{"formula": "Ba5GeBr5", "sg": "C2/m", "xc": "DFT-r2SCAN", "volume [Å³/atom]": 40.9}
{"formula": "KSbB2O6", "sg": "Cc", "xc": "DFT-r2SCAN", "lattice thermal conductivity along a at 300 K by the Boltzmann equation in r2SCAN [W/(m K)]": 1.52, "lattice thermal conductivity along b at 300 K by the Boltzmann equation in r2SCAN [W/(m K)]": 1.68, "lattice thermal conductivity along c at 300 K by the Boltzmann equation in r2SCAN [W/(m K)]": 2.36, "free path beyond which half of the heat is carried at 300 K by the Boltzmann equation in r2SCAN [nm]": 12.6, "mean lattice thermal conductivity with one isotope of each element at 300 K by the Boltzmann equation in r2SCAN [W/(m K)]": 1.94, "share of the heat-carrying phonons' scattering that is by four-phonon collisions at 300 K by the Boltzmann equation in r2SCAN [%]": 35.8}
{"formula": "C14 MgZn2", "xc": "G₀W₀@r2SCAN", "lifetime of electrons at 2 eV by G0W0 [fs]": 10.7, "inelastic mean free path of electrons at 2 eV by G0W0 [nm]": 11.0, "inelastic mean free path of electrons at 5 eV by G0W0 [nm]": 2.8, "lifetime of holes at 2 eV by G0W0 [fs]": 12.7, "inelastic mean free path of holes at 2 eV by G0W0 [nm]": 11.2}
{"formula": "KNa2AsO4", "sg": "I-42m", "xc": "DFT-r2SCAN", "lattice thermal conductivity in its best direction at 300 K by the Boltzmann equation in r2SCAN [W/(m K)]": 2.74}